r2SCAN+rVV10 gives a single N adatom on bare α-quartz SiO2(0001), closed by siloxane bridges (remark: this method missed its lab check on barriers; the search for paths was incomplete; the adatom is metastable, as it's lower once it enters or rearranges the surface) an activation energy for adatom hopping along the easiest direction of 0.013 eV and a ΔE_hop, second easiest direction of 0.018 eV.
DD-r2SCAN + one-dimensional multiphonon theory with HSE06 coupling gives the hydrogen–vacancy complex (H_{i}–v_{Zn}) in wurtzite zinc monoxide (spin-polarized, total moment 2 μB at charge state +1 and 1 μB at charge state 0) (remark: the carrier changes its orbital on the way; from an extrapolated curve; other routes probably dominate; such values missed their lab check badly, and real capture can be far faster) a direct multiphonon electron capture cross-section at 300 K, charge state +1 of 1.8e-22 cm².